Computed values

beta-Si3N4, Mg interstitial, defect charge +2, conc. 1E20 cm-3, w/o free-carrier scattering, directional avg. by HSE06 (partly with r²SCAN force constants) + T-matrix and Boltzmann transport (remark: the same calculation in r2SCAN missed its lab check on dopants that give free carriers; the defect's scattering is probably a little low; this method makes the pure crystal's conductivity far too high; rough, as an atom is too loosely held to be harmonic) → defect-induced thermal resistivity at 300 K 2.0 m K/kW